First-principles data

| compound | system | method | remark | result |
|---|---|---|---|---|
| HfCp(NMe2)3 adsorbed on fluorinated rutile SnO2(110), with 4.7 terminal F and 4.7 bridging F per nm² | undissociated, 0.78 molecules/nm² | RPBE-D3//r²SCAN+rVV10 | not checked against measurements; the gap nearly closes, so it's sensitive to the cell and method; depends on the slab's thickness; at best metastable, as a reacted form is lower in r2SCAN+rVV10 | adsorption energy (negative if bound) -2.02 eV |
| Ga vacancy with added 2 H near the interface of SiO2 on the polar faces of GaN | depth 3.3 Å in the GaN, Ga-polar (0001) face against SiO2, interface 1 | HSE06 | one site in one model; this method missed its lab check | transition level above valence band of GaN (0/-1) 0.89 eV |
| GaAlAs2 in the P-4m2 structure with 6.25% Se occupancy of the As sublattice (1.4×10²¹ cm⁻³) | ordered alloy supercell, periodic charge-neutral doping, pristine r2SCAN lattice constants, SOC not included | LAK on r²SCAN geometries | not checked against measurements; the sampled k-points may miss some valleys | Fermi level above the conduction band edge 0.482 eV |
| bare Mo(110) | band of the umbrella of CH3 bonded to Ga (one mode per cell) at the reacting site after the step GaMe3 → GaMe2* + Me*, 1.1 nm² cell | r²SCAN+rVV10 | such values missed their lab check in r2SCAN+rVV10; the product may have lower forms | harmonic wavenumber 1181 cm-1; harmonic wavenumber with D in place of H 915 cm-1 |
| clean AlN(10-10) | surface Al atom (bonded to 3 N, and to N of the adsorbate; level with the adsorbate-free surface's top heavy atom) beside intact adsorbed SiH3(NiPr2), adsorbed at an areal density of 1.08/nm² | r²SCAN+rVV10 | at best metastable, as a reacted form is lower | shortest bond length Al-N 1.79 Å; longest bond length Al-N 1.89 Å; bond length Al-N (to the adsorbate) 2.21 Å |
| nitrogen vacancy near the Al2O3/Al0.25Ga0.75N(0001) interface | 1.5 Å into Al0.25Ga0.75N from interface 1, Ga face (0001) of Al0.25Ga0.75N against Al2O3, site bonded to 1 Al + 3 Ga | HISS | one site in one model; the defect moves or rebonds away from this site; a lower state of another sort isn't counted; not converged with the cell's size; the same calculation in HSE06 missed its lab check | effective correlation energy U (charge +2) -0.07 eV |
| reaction AlBrCl* → AlCl* + Br* on Al-terminated D023-ZrAl3(110) | - | r²SCAN+rVV10//rev-vdW-DF2 | this method puts whole depositions too far uphill | reaction energy (each species adsorbed separately) -0.01 eV |
| MgO (magnesium oxide) | Li_Mg–Ti_Mg center, charge 0, spin 1/2, about Cs symmetry, nucleus: O with 5 Mg at 2.11 to 2.13 Å and 1 Ti at 2.13 Å, 2.13 Å from the atom with the most spin | r²SCAN on HSE06 geometries | - | quadrupole coupling eQVzz/h of ¹⁷O -0.69 MHz; net spin on the atom (in its Voronoi cell) 0.027 electrons |
| amorphous indium gallium oxide with an atomic In:Ga ratio of 2:1 | O atom (bonded to 2 In and 1 Ga at 1.81 to 2.18 Å), quenched structure 3, no defects | HSE06 on r²SCAN geometries | such values missed their lab check; a learned potential made the glass | quadrupole coupling C_Q of ¹⁷O 5.52 MHz |
| InP (indium phosphide) | point defect Fe_In, charge -1, spin 2, about D2d symmetry, nucleus: P with 4 In at 2.56 to 2.57 Å, 6.42 Å from the atom with the most spin, mean of 4 alike | DD-PBE0 on HSE06 geometries | the isotropic part lacks core polarization | isotropic ³¹P hyperfine coupling a 5.51 MHz; axial ³¹P hyperfine coupling b (A∥ = a + 2b) 0.89 MHz |
| clean C54-TiSi2(001) slab | C atom (bonded to 3 H and N; C-N 1.46 Å; one of 5 alike) of intact adsorbed SiH(NMe2)3, adsorbed at an areal density of 0.64/nm² | RPBE ΔSCF on r²SCAN+rVV10 geometries | its lab check passed, but had no case like this; the thin slab distorts; the surface is metastable, as it has a lower form; the hole is probably overscreened in this small cell | core-level C 1s binding energy (from the Fermi level, calibrated to one measured line) 286.42 eV |
| GaN (gallium nitride) | Cd_Ga–Li_i center, charge 0, atom: Cd with 4 N at 2.13 to 2.25 Å and 1 Li at 2.40 Å, part of the defect | HSE06 ΔSCF on r²SCAN geometries | such values missed their lab check, which had only other elements | core-level Cd 3d binding-energy shift (relative to Cd on Ga's site at charge -1) 0.73 eV |
| amorphous In-Ga-Zn oxide (In:Ga:Zn = 3:2:1) | Ga atom (bonded to 4 O; 2.85 Å from the defect) at interstitial H (charge +1; as a hydroxyl; nearest metals Zn at 2.4 Å, In at 2.5 Å, Zn at 2.5 Å, Ga at 2.6 Å and Zn at 2.7 Å) | HSE06 on r²SCAN geometries | such values missed their lab check; a learned potential made the glass | quadrupole coupling C_Q of ⁷¹Ga 11.0 MHz |
| Mn in place of Zn at the 180° domain wall on (21-30) in wurtzite ZnO | an IDB* with a kink every 2½ cells, whose step moves those kinks, charge 0, one defect per 89 Å² of wall | r²SCAN+rVV10 | not checked against measurements | barrier for the wall to step through the defect (easier direction) 0.462 eV; barrier for the wall to step through the defect (harder direction) 0.463 eV; highest overall climb for the wall to pass the defect (easier direction) 0.514 eV; highest overall climb for the wall to pass the defect (harder direction) 0.531 eV; barrier for the same area of wall without the defect 0.491 eV |
| the reaction Ni(tmeda)Cl2* + Si* → Ni(tmeda)Cl* + SiCl* on Ni/Si-terminated NiSi(010) (axes b < a < c) | tmeda: tetramethylethylenediamine | optB88-vdW//rev-vdW-DF2 | this method puts whole depositions too far uphill | reaction energy (each species adsorbed separately) -0.76 eV |
| InGaZnO4 (amorphous, quench rate = 270 K/ps) | O atom (bonded to 1 In and 3 Zn; 2.70 Å from the defect) at two interstitial H from a split H2 (charge 0; as one H on metal and a hydroxyl; the metals nearest to either H are Zn at 1.7 Å, In at 2.1 Å, Zn at 2.5 Å, Zn at 2.5 Å and In at 2.7 Å) | LAK on r²SCAN geometries | such values missed their lab check; a learned potential made the glass | quadrupole coupling C_Q of ¹⁷O 2.74 MHz |